tetragonal zinc monoxide [P42/mmc] by r2SCAN → density of states within about 0.2 eV of the Fermi level 0.029 states/eV per atom
tetragonal VRu2Zn [P4/mmm], under 16 GPa pressure by vdW-DF3-opt2 → density of states within about 0.2 eV of the Fermi level 0.632 states/eV per atom, mean Fermi velocity 3.696 10⁵ m/s
orthorhombic Hf3RuN4 [Cmmm], in the Hf3TiN4 lattice by r2SCAN+rVV10 → density of states within about 0.2 eV of the Fermi level 0.595 states/eV per atom
tetragonal CoPdCu2N [P4/mmm] by LDA → density of states within about 0.2 eV of the Fermi level 0.753 states/eV per atom, spin polarisation near the Fermi level -33.74 %, largest spin moment on one atom 0.910 μB
trigonal Sn2NbS3Se3 [P3m1], under 2 GPa pressure by rVV10 → density of states within about 0.2 eV of the Fermi level 0.321 states/eV per atom
CoAl2Si [P63/mmc] by HSE06 → density of states within about 0.2 eV of the Fermi level 0.211 states/eV per atom
trigonal VMoAs2 [P-3m1] by HSE06 → density of states within about 0.2 eV of the Fermi level 0.440 states/eV per atom, mean Fermi velocity 4.201 10⁵ m/s, shear modulus (Hill average) 124.1 GPa, Young's modulus (Hill average) 305.5 GPa, elastic constant C11 273.6 GPa, elastic constant C12 108.9 GPa
YPt5Te [P4/mmm] by HSE06 → density of states within about 0.2 eV of the Fermi level 0.342 states/eV per atom
hexagonal ordered Nb2CSi0.5Sn0.5 [P-6m2], in the Hf4C2SiSn lattice by WC → density of states within about 0.2 eV of the Fermi level 0.546 states/eV per atom
tetragonal HfTi2InB [P4/mmm] by HISS → density of states within about 0.2 eV of the Fermi level 0.437 states/eV per atom
Ta5Rh [P4/mmm], -2% biaxial strain in the (001) plane by LDA → density of states within about 0.2 eV of the Fermi level 0.811 states/eV per atom
AgCu4Sn [F-43m] by r2SCAN → density of states within about 0.2 eV of the Fermi level 0.379 states/eV per atom
cubic RuPdP [F-43m] by HSE06 → density of states within about 0.2 eV of the Fermi level 0.306 states/eV per atom, mean Fermi velocity 9.066 10⁵ m/s
L12 ZnPt3 [Pm-3m], in the CoPt3 lattice by LDA (remark: doubtful) → density of states within about 0.2 eV of the Fermi level 0.816 states/eV per atom, mean Fermi velocity 4.411 10⁵ m/s
hexagonal LaPtZn [P-6m2] by r2SCAN → density of states within about 0.2 eV of the Fermi level 0.620 states/eV per atom, mean Fermi velocity 4.842 10⁵ m/s, Drude plasma energy (mean over directions) 4.662 eV, Drude plasma energy (in the basal plane) 4.901 eV, Drude plasma energy (along c) 4.144 eV, resistivity times mean free path, ρλ (mean over directions) 13.27 10⁻¹⁶ Ω m²
tetragonal MgYScPt2 [I-4m2] by HSE06 → density of states within about 0.2 eV of the Fermi level 0.510 states/eV per atom